DFT results

## FeVP$_2$S$_6$ (C2), +2% biaxial strain in the (001) plane
rVV10 results
longest distance from S to its first shell of neighbours: 2.096 Å
strain normal to the (001) plane: -1.051 %

## ZnCdS$_2$ (Cm), -0.5% uniaxial strain along [001]
DFT-PBEsol results
longest distance from S to its first shell of neighbours: 2.513 Å
mean transverse strain: 0.174 %